Computed values

[LDA] Ga2Au2Sr (P4/nmm), at 4 gigapascals: volume = 19.6 Å³ per atom
[LDA] PtFeB2 (Amm2): density of states within about 0.2 eV of the Fermi level = 0.600 states/eV per atom, mean Fermi velocity = 2.551 10⁵ m/s, spin polarisation near the Fermi level = -28.47 %, largest spin moment on one atom = 0.862 μB
[PBEsol+D3(BJ)] C4H8CuN2O4 (P2_1/c), at 2 gigapascals: largest spin moment on one atom = 0.556 μB
[AM05] Ti2Se (P6_3/mmc): density of states within about 0.2 eV of the Fermi level = 0.593 states/eV per atom
[LDA] Ge2Bi2S5, two-dimensional structure: electron affinity = 5.37 eV
[PBEsol] Al6N5Sb (R3): elastic Debye temperature = 616.0 K
[WC] ZnPd2Mg3 (Cmmm): density of states within about 0.2 eV of the Fermi level = 0.320 states/eV per atom
[PBEsol] ScHfGa (P4/nmm), on the lattice of ScHfSn: density of states within about 0.2 eV of the Fermi level = 0.907 states/eV per atom
[r²SCAN] Pt2Co2GeSi3 (Pm): shortest distance from Si to its first shell of neighbours = 2.265 Å, longest distance from Si to its first shell of neighbours = 2.763 Å
[r²SCAN] PSO (I4/mmm): energy of formation = -0.10 eV per atom
[PBEsol] tetrabasic lead sulfate (Pb5SO8), +1% equibiaxial strain in (001): theoretical smallest direct gap = 2.359 eV
[revTPSS] PtPdSi2 (P4mm), +1% [100] uniaxial strain, lateral dimensions fixed: density of states within about 0.2 eV of the Fermi level = 0.210 states/eV per atom, mean Fermi velocity = 6.898 10⁵ m/s